Simulation summary

The reaction [C5H4N]* + Hf(NMe2)4 → NMe2* + [C5H4N]Hf(NMe2)3* (Hf(NMe2)4 = tetrakis(dimethylamido)hafnium) at a full inhibitor layer of pyridine (bound by pyridine → C5H4N* + ½ H2; 4.7 per nm²) on clean (111) surface of copper (1.48 nm² periodic slab, gas held at 10 Pa) was studied in transition-state theory on optB88-vdW//r²SCAN+rVV10 (remark: not checked against measurements; a surface atom is drawn up, over an unknown barrier; from a constrained structure, not a true saddle; with estimated vibrations), where its log10 of the first-order rate constant for reaction of the adsorbed species, in s⁻¹, at 250 °C equals -14.2.

The reaction SiMe3(NHSiMe3) → Si2C5H16N* + CH3* (SiMe3(NHSiMe3) = hexamethyldisilazane) on bare Ru(0001) (1.01 nm² cell, gas at 10 Pa) was studied in transition-state theory on r²SCAN+rVV10 (remark: this method missed its lab check on sticking probabilities; with estimated vibrations), where its log10 of the net rate per site in s⁻¹ at 150 °C, for this reaction in the absence of competing ones equals 3.8, its log10 of the net rate per site in s⁻¹ at 250 °C, for this reaction in the absence of competing ones equals 2.6, its log10 of the net rate per site in s⁻¹ at 350 °C, for this reaction in the absence of competing ones equals 1.7 and its log10 of the net rate per site in s⁻¹ at 450 °C, for this reaction in the absence of competing ones equals 1.1.

A Ga atom (neighbours O at 1.84, 1.85, 1.98 and 2.28 Å; H at 1.60 Å; nearest metal Ga at 3.03 Å; 1.6 Å from the defect) at an O vacancy holding one H (charge +1; as H on metal; the missing O was bonded to 3 Ga; nearest metals Ga at 1.8 Å, Ga at 2.0 Å, Ga at 2.2 Å, Ga at 3.1 Å and Zn at 3.1 Å) in amorphous In-Ga-Zn oxide (In:Ga:Zn = 1:4:1) was studied in r²SCAN ΔSCF (remark: not checked against measurements; a learned potential made the glass; without the cell's charged background, about 0.2 eV higher per unit of positive charge), where its Ga 2p XPS binding energy shift vs. the mean over Ga atoms in the defect-free film equals 0.19 eV.

Within TASK, a stack of HfO2/SiO2 on Si(001) (interface 1, the upper (001) face of Si against SiO2) (remark: one small model of the interface; the same calculation in HSE06 missed its lab check) is found to have a valence band edge of Si relative to that of amorphous SiO₂ of 3.73 eV and a conduction band offset, E_C(a-SiO₂) − E_C(Si) of 3.76 eV.